Compound	Symmetry	Functional	Calculated band gap [eV]	observed
Re2Li4O9	P-3c1, no. 165	r²SCAN	2.63	-
WTiB3	Cmcm, no. 63	r²SCAN	0.00	-
kesterite CZTS	-	DD-r2SCANH with spin-orbit coupling	1.18	-
t-hafnia	-	r²SCAN	5.27	HfO2 (phase not stated): band gap = 5.65 eV (300 K)
ordered CdSn0.5Ge0.5N2	I-4, no. 82	HSE	1.24	-
In3CdGeN5	C222_1, no. 20	DD-r2SCANH with spin-orbit coupling	0.94	-
InScTeO6	P321, no. 150	HSE	4.79	-
Hf3MnN4	Pm-3m, no. 221	r²SCAN	0.00	-
boron carbide	C2, no. 5	DD-r2SCANH	4.14	B4C (R-3m): band gap = 2.09 eV (boron carbide, exact stoichiometry not stated; later revised value)
Ca2HfZrO6	P42/n	G0W0 with spin-orbit coupling	6.36	-
AlBeCuSi2S7	P6_1, no. 169	r²SCAN	2.09	-
SnZr4In3Te4	P-4m2, no. 115	r²SCAN	0.00	-
ordered Mg1.5Zn1.5InNS3	Pca2_1, no. 29	HSE	1.66	-
AlPtSbO6	P4_2nm, no. 102	r²SCAN	1.91	-
ZrAl3	P63/mmc	r²SCAN	0.00	ZrAl3 (tetragonal, I4/mmm): band gap = 0 eV (a metal, no gap)
Al6Hg4Te13	I-43m, no. 217	r2SCAN+rVV10	0.26	-
Fe2LaBaO5	P4/mmm, no. 123	r²SCAN	0.58	-
GeSi7N16	R-3	G0W0 with spin-orbit coupling	6.44	-
TiMnN2	P4/mmm, no. 123	r²SCAN	0.00	-
ordered Sn0.875Ge0.125O2	Immm, no. 71	r²SCAN	1.75	-
Ca4SbTe3	Pm-3m, no. 221	r²SCAN	0.00	-
NaSi2N3	P31	HSEsol	5.64	-
BiCo2Sc5	P4/mmm, no. 123	r²SCAN	0.00	-
W5O12	P2_1, no. 4	r²SCAN	0.00	-
NiTa3B5	P-62m, no. 189	r²SCAN	0.00	-
Os3TiZrSc	Amm2, no. 38	r²SCAN	0.00	-
Mg3S4	P-3m1	DD-r2SCANH	3.44	-
Ni4Co2FeMn5	P4/mmm, no. 123	r²SCAN	0.00	-
InTi3B4	P-6m2, no. 187	r²SCAN	0.00	-
ordered Hf0.875Zr0.125O2	P-42m, no. 111	G0W0 with spin-orbit coupling	6.71	-
rock-salt ZnS	Fm-3m	HSE	0.73	ZnS (β, F-43m): band gap = 3.6 eV (0 K)
cubic boron nitride	-	DD-r2SCANH	6.70	band gap = 6.4 eV (zincblende, 300 K, indirect)